Calculated properties

cubic Y2O3, O–Si defect pair (O_i–Si_Y), charge state +1, C1 symmetry; RPBE at r2SCAN's lattice; average Si–O bond length over 3 bonds to the defect Si: 1.660 Å; bond length r(O–O) in the defect center: 1.483 Å